Within r²SCAN on HSE06 geometries, the Nᵢ–Si_Hf center in monoclinic hafnia [P2₁/c] (charge +2, spin 1/2, about C1 symmetry, nucleus: Hf with 7 O at 1.99 to 2.26 Å, 3.2 Å from the atom with the most spin) (remark: the isotropic part lacks core polarization) is found to have a ¹⁷⁷Hf Fermi contact hyperfine interaction of 5.92 MHz and a dipolar ¹⁷⁷Hf hyperfine coupling constant T (A∥ = a_iso + 2T) of 0.91 MHz.
Within rev-vdW-DF2//r²SCAN+rVV10, the etch step (*O)SiF3 + Cl(g) → *O• + SiClF3(g) (Cl• breaking the last Si-O back bond, from the Si side; once the site has reacted with 1 HF) on α-quartz SiO₂(0001) carrying 9.7 F per nm² (1.44 nm² slab cell) (remark: r2SCAN+rVV10 missed its lab check on barriers; semilocal DFT tends to lower or remove radicals' barriers) is found to have an energy barrier from the adsorbed state of 1.13 eV, a reverse barrier from the adsorbed products of 0.16 eV and a largest cumulative energy rise from any state to a later one on the reaction and desorption pathway of 1.32 eV.
the reaction Ru(C2H5)Cp(CO)2* → Ru(C2H4)Cp(CO)2* + H* on Ru(10-15) precovered with 11.8 H per nm² (slab cell with a surface area of 1.69 nm²) was studied in rev-vdW-DF2 (remark: this method missed its lab check on clean surfaces' barriers; the barrier may be too high, as the path starts above the reactants' lowest state; it binds differently on the clean surface), where its transition-state destabilisation relative to the clean surface, both energies referenced to the gas (positive = less stable) equals 1.56 eV.
Within r²SCAN on r²SCAN+rVV10 geometries, a C atom (in a molecule with no bond to the surface; bonded to 2 H, C and Si) of intact adsorbed (3-aminopropyl)triethoxysilane on β-Si3N4(0001) with 6.0 NH2 and 6.0 NH per nm² (coverage 0.67 per nm²) is found to have a Bader charge on C in the ground state of -0.73 e, a Bader charge of C with the core hole (hole charge included) of -1.40 e and a Bader electron gain ΔN of the adsorbate in response to core ionization (overestimates the transferred charge) of 0.07.